Computed values

Formula, Symmetry, System, Theory, Remark, Surface energy [J/m2]
BaSe3, Cmcm, "(001) surface, 14.6 Å film", HSE06, -, 0.20
SrPdP, P63/mmc, "(11-20) surface, 4.1 Å film", r2SCAN+SOC, doubtful: it includes the strain energy of another functional's geometry, 1.05
Ti6MoCu, I4/mmm, "(100) surface, 6.4 Å film", PBEsol, -, 2.04
Ta6V7(10-11) surface, R-3m, film thickness 12.8 Å, r2SCAN, -, 2.89
Cs2KI3(10-10) surface, P-3m1, film thickness 13.6 Å, HSE06, -, 0.19
VMoN2(11-20) surface, P-6m2, film thickness 4.2 Å, HSE12s, doubtful: it includes the strain energy of another functional's geometry, 3.03
Al2Ge2O7(001) surface, C2/c, film thickness 4.6 Å, SCAN, doubtful: it includes the strain energy of another functional's geometry, 1.62
Pt3SeTe5, P31m, "(10-10) surface, 12.1 Å film", SG4, doubtful: it includes the strain energy of another functional's geometry, 0.89
BaO, P63/mmc, "(10-10) surface, 7.8 Å film", SevenNet-l3i5 (machine-learned potential), -, 0.41
HfTaNb, P3m1, "(11-20) surface, 9.4 Å film", r2SCAN+SOC, doubtful: it includes the strain energy of another functional's geometry, 2.18
Ba2CuP2O8(001) surface, C2/m, film thickness 13.2 Å, HSE06, not the ground state, 0.33
NbNiSi(001) surface, Pnma, film thickness 10.5 Å, PBEsol, -, 3.00
Sr2PdAuIn4(010) surface, Amm2, film thickness 11.4 Å, rev-vdW-DF2, doubtful: it includes the strain energy of another functional's geometry, 0.92
BaRhPdSb2(100) surface, P4/nmm, film thickness 7.0 Å, PBEsol, -, 0.86
RuAgCu2(11-20) surface, P3m1, film thickness 5.3 Å, r2SCAN, doubtful, 1.61
Pb6Se5Te(010) surface, C2/m, film thickness 13.1 Å, PBEsol, -, 0.38
GaAlTe3(010) surface, Cc, film thickness 12.6 Å, PBEsol, -, 0.38
WMo2Ge6(001) surface, Fmmm, film thickness 14.0 Å, MACE-MPA-0 (machine-learned potential), -, 1.31
Ag2CuIn4(100) surface, C2/m, film thickness 11.9 Å, MACE-MPA-0 (machine-learned potential), -, 0.67
Ba2SiO2S2, P21/m, "(010) surface, 15.1 Å film", LDA, doubtful: it includes the strain energy of another functional's geometry, 0.57
MgPdGa(100) surface, Pnma, film thickness 8.7 Å, r2SCAN, -, 1.16
Cu4Zn3Al2(10-10) surface, P-3m1, film thickness 10.8 Å, r2SCAN+rVV10, doubtful: it includes the strain energy of another functional's geometry, 1.61
NiAg8(110) surface, I4/mmm, film thickness 6.0 Å, LDA, doubtful: it includes the strain energy of another functional's geometry, 1.41
LaAuCu2(11-20) surface, R3m, film thickness 4.3 Å, r2SCAN, -, 1.15